Calculated properties

Crystal; Symmetry; Method; Remark; Energy of mixing from RbMgAs and RbMgBi in the P4/nmm structure [meV/atom]
Rb₂Mg₂BiAs; Imma; SCAN+rVV10; doubtful: it includes the strain energy of another functional's geometry; 18.95
Rb4Mg4BiAs3; I4mm; DFT-HSE06; -; 16.06
Rb₄Mg₄Bi₃As; I4mm; CAM-B3LYP; doubtful: it includes the strain energy of another functional's geometry; 12.43